{"compound": "Ga2AlP3", "space_group": "I-4m2", "method": "HSE06@PBE", "theoretical smallest direct gap [eV]": 2.502}